Simulation summary

At the r2SCAN molecular dynamics level, one impact of a neutral 15 eV Ar atom on fluorinated monoclinic HfO2(-111), with 18.3 F per nm² (incident along the normal, on a line that passes 1.14 Å from F 1.0 Å above the top and 1.30 Å from Hf 0.5 Å below the top, slab at 0 K) (remark: not checked against measurements; the total energy wasn't well conserved; one trajectory, not a mean) shows an Ar kinetic energy after reflection of 2.49 eV and a final-to-initial energy ratio of scattered Ar of 16.6 %.